Calculated properties

Ir self-diffusion in bulk Ir by RPBE (remark: the same calculation in r2SCAN missed its lab check) → formation energy of an Ir vacancy, E<sub>f</sub>^vac 1.58 eV, self-interstitial formation energy E<sub>f</sub>^SIA of Ir 8.62 eV